Calculated properties

| compound | symmetry | case | theory | remark | activation energy for migration in the (001) plane neglecting zero-point energy [eV] | Em in the (001) plane (incl. r2SCAN ZPE) [eV] |
|---|---|---|---|---|---|---|
| Ti2CN | I4_1/amd | migration of the boron interstitial | PBEsol on rescaled r2SCAN geometries | not checked against measurements | 1.32 | 1.31 |